Crystal, Symmetry, System, Method, Remark, Vacuum work function [eV]
Sr2Cu3Al6, -, "slab cut parallel to the (10-10) plane, slab thickness of about 13 Å, surface indexed in the ordered cell", MGGAC, -, 2.95
Ti2MnFe, "Fm-3m, cubic", "(110) face, 4.1 Å thick layer", rev-vdW-DF2+SOC, doubtful, 4.42